Computed values

At the DFT (r2SCAN) level, O diffusion along the Σ3 (111)[1-10] symmetric tilt grain boundary in bcc Mo (remark: this method missed its lab check) shows an Em(O_i) along [1-10] of 1.64 eV and an Em(O_i) along [11-2] of 1.65 eV.

According to RPBE, O GB diffusion, Σ5 (001) twist boundary in fcc Cu (remark: the same calculation in r2SCAN missed its lab check) has an Em(O_i) along [310] of 0.22 eV and an Em(O_i) along [-130] of 0.21 eV.

According to RPBE+D4, O diffusion along the coincidence interface of Cu(111) with two sheets of graphene (12:13 surface unit cell match, twist angle 16.1°, graphene strain -1.5% and -1.5%) (remark: the same calculation in r2SCAN missed its lab check; an idealized interface) has an Em(O_i) along [-101] of 0.37 eV and an Em(O_i) along [1-21] of 0.37 eV.